DFT results

Q: What does r2SCAN with HSE06 band edges give for the point defect F_O in Ta₉VO₂₅ (I-4, No. 82) (site 8g at 0.18 0.78 0.01) (remark: further charges may be stable)?
A: The (+1/0) level relative to the valence band maximum is 3.23 eV and the (+1/0) level's depth below the conduction band minimum is 0.82 eV.

Q: What does DD-RSH-CAM give for Pb on In's site in ZnInGaO4 (R3m)?
A: The (+1/−1) level relative to the valence band maximum is 3.76 eV and the (+1/−1) level's depth below the conduction band minimum is 0.71 eV.

Task: estimate the r2SCAN with HSE06 band edges result for the point defect C_O in BaAgP₃O₉ (P2₁2₁2₁, No. 19) (site 4a at 0.08 0.4 0.77) (remark: further charges may be stable).
Answer: E_ZPL (hole capture, initial charge -2) 3.45 eV, relaxation energy for hole capture in charge state -2 1.06 eV, average phonon energy for hole capture in charge state -2 87 meV, classical activation energy for non-radiative capture of a hole by the defect with charge -2 1.35 eV, peak emission energy Eem for hole capture at charge -2 (if radiative) 2.39 eV and emission bandwidth at 300 K for hole capture by a center of charge -2 0.74 eV

Task: estimate the DFT (r2SCAN) result for Bᵢ diffusion in α-quartz GeO₂ (singly positive).
Answer: migration barrier in all three dimensions 2.80 eV

Q: What does hybrid DFT (HSE06) give for Al on Sn's site in La3Ga5SnO14 (P321) (remark: By its imaginary polar vibration the perfect crystal would distort at 0 K, and these numbers are for the undistorted form)?
A: The (+2/−1) level relative to the valence band maximum is 1.15 eV and the (+2/−1) level's depth below the conduction band minimum is 4.02 eV.

Q: What does r2SCAN+rVV10 give for the YbPdBi (110) surface (F-43m, No. 216) (YbPdBi-terminated, with YbPdBi beneath)?
A: The mean tensile surface stress (τ11 + τ22)/2 is 0.8 N/m.

Q: What does DFT (r2SCAN) give for the (110) surface of Sc3SiSe2 (C2/c) (ending in half a plane of Se over Sc)?
A: The average surface energy is 1.06 J m-2 and the mean direction-averaged surface stress (tensile positive) is 0.4 N/m.

Task: estimate the r2SCAN+U+rVV10 result for the cobalt–tellurium anti-site defect pair in CoMoTeO₆ (P2₁2₁2, No. 18) (charge: 0).
Answer: formation energy of a close antisite pair 2.14 eV

Q: What does hybrid DFT (HSE06) give for the (V_Si–Fᵢ) defect complex in zinc-blende SiGe (an ordered alloy) (remark: v_Si–F_i(-1) can rearrange into a lower defect; another spin is within 0.1 eV)?
A: The total spin moment for q = -1 is 2 μB.

Task: estimate the r2SCAN+rVV10 with HSE06 band edges result for the point defect N_S in SiSeS (P2₁/c, No. 14).
Answer: ZPL position for electron capture by a center of charge 0 2.66 eV, lattice reorganization energy λ (e⁻ capture, initial q = 0) 0.32 eV, average vibrational quantum for electron capture by a centre of charge 0 68 meV, lower bound on the electron–phonon coupling strength (Huang–Rhys S) for electron capture at defect charge 0 4.7, classical nonradiative multiphonon (NMP) barrier for electron capture in charge state 0 4.26 eV and PL peak position for radiative electron capture by the 0 charge state 2.34 eV

Task: estimate the DFT (r2SCAN) result for the MnCu₃ (100) surface (Pm-3m, No. 221) (terminated by 2 Cu, with MnCu beneath).
Answer: WF 4.43 eV

Q: What does DFT (r2SCAN) give for the Ti₅Si (01-12) surface (R32, No. 155) (terminated by a half-occupied layer of TiSi, with Ti beneath)?
A: The outward relaxation of surface Si atoms relative to the slab center is -0.30 Å and the outward relaxation of surface Ti atoms relative to the slab center is -0.11 Å.